Calculated properties

Sc3CoCu2 (P4/mmm, tetragonal), fixed Sc3CoAu2 cell; PBEsol; mean density of states in a window of roughly ±0.2 eV centred on EF 0.755 states/eV per atom; spin polarization near the Fermi level 9.00 %; maximum local spin moment 0.701 μ_B; magnetocrystalline anisotropy energy (positive for an easy axis) 0.004 meV atom⁻¹; K_MCA (> 0 for an easy axis) 0.036 MJ/m³; orbital part of the moment on the most strongly magnetic element 0.042 μ_B
Ba2MgBi2 (Cmc21), -2.4% uniaxial strain along [010]; r2SCAN; cell parameter a 5.026 Å; b 18.28 Å; c lattice constant 8.732 Å; density 5.935 g/cm³; average nearest-neighbor distance 3.186 Å; shortest Mg–X distance (X in the first shell) 2.954 Å
Nb2MoReSe8 (P3m1, trigonal), -2% isotropic strain within the (0001) plane; r2SCAN+rVV10; out-of-plane strain normal to (0001) 0.632 %
VTa2TiN4 (P3m1); PBEsol; volume per atom 9.9 Å3/atom
K2PdS2 (Cmc2_1, orthorhombic); vdW-DF3-opt1; conduction-band effective mass 0.74 mₑ
CuBi2PtO6 (R3, rhombohedral); MACE-MPA-0 (machine-learned potential); enthalpy of formation -1.01 eV per atom
Hf6CoS2 (P-62m, hexagonal); PET-OMat-S (machine-learned potential); G_Hill 63.22 GPa; E_VRH 163.3 GPa; single-crystal elastic constant C11 196.2 GPa; single-crystal elastic constant C12 74.25 GPa; single-crystal elastic constant C13 110.2 GPa; single-crystal elastic constant C33 201.2 GPa
Co3CuNi4 (P2/m, monoclinic); GAM (remark: doubtful: it includes the strain energy of another functional's geometry); enthalpy of formation 0.07 eV per atom
LiSr2AuO4 (P4/mmm, tetragonal); PBEsol; min. optical phonon freq. at Γ (imag. as negative) 99.49 cm⁻¹
HfFePd6 (P4/mmm, tetragonal), -0.8% isotropic strain within the (001) plane; LDA; mean density of states in a window of roughly ±0.2 eV centred on EF 0.547 states/eV per atom; spin polarization near the Fermi level -24.94 %; maximum local spin moment 3.324 μ_B; magnetocrystalline anisotropy energy (positive for an easy axis) 0.015 meV atom⁻¹; K_MCA (> 0 for an easy axis) 0.168 MJ/m³; orbital part of the moment on the most strongly magnetic element 0.084 μ_B
hexagonal Gd2O3 (P-3m1, trigonal), +1.6% isotropic strain within the (11-20) plane; PBE0; maximum local spin moment 6.844 μ_B
RbPrSe2 (R-3m, rhombohedral), ε_biax = +2.4% in the (10-10) plane, all other strains zero; PBEsol; magnetic moment per atom 0.50 μB/atom
Co4Ga3Pb (P4/mmm, tetragonal), fixed Co4Ga3Ge cell; PBEsol; average nearest-neighbor distance 2.431 Å; mean distance between the lead site and the 8 closest atoms 2.679 Å
TiV3Co4Ge4 (Pm, monoclinic); r2SCAN; mean distance between the titanium site and the 15 closest atoms 2.838 Å
Ga2RuIr (Fm-3m, cubic); GW (G0W0 from PBE); mean density of states in a window of roughly ±0.2 eV centred on EF 0.384 states/eV per atom
SnPbGe4Si10 (Amm2), -0.75% biaxial strain in the (010) plane; evGW@r2SCAN; calculated min. direct gap 0.834 eV